Computed values

According to RPBE ΔSCF on r2SCAN+rVV10 geometries, a surface Co atom (bonded to 9 Co, and to Al of the adsorbate; level with the adsorbate-free surface's top heavy atom; one of 3 alike) beside reacted AlMe2Cl (split into CH3Al (on Co), CH3 (on Co) and Cl (on Co)) on bare Co(0001) slab (surface coverage 1.19 nm⁻²) (remark: its lab check passed, but had no case like this; other products may be lower; about the mean of a spin-split line) has a core-level Co 2p3/2 binding-energy shift (relative to the substrate's own line) of -0.13 eV.
According to PBEsol ΔSCF on r2SCAN+rVV10 geometries, a surface Co atom (bonded to 7 Si, and to Zr of the adsorbate; 0.6 Å below the adsorbate-free surface's top heavy atom; one of 3 alike) beside reacted ZrCl4 (split into Cl3Zr (on Co and Si) and Cl (on Co and Si)) on bare CoSi2(111), ending in a Si-Co-Si trilayer (coverage 0.91 per nm²) (remark: its lab check passed, but had no case like this; other products may be lower) has a core-level Co 2p3/2 binding-energy shift (relative to the substrate's own line) of -0.13 eV.